DFT results

We ran DFT-PBE on Co<sub>4</sub>SrB (space group #62) and found that its lattice constant a is 5.500 Å, its lattice constant b is 5.349 Å and its lattice constant c is 10.98 Å.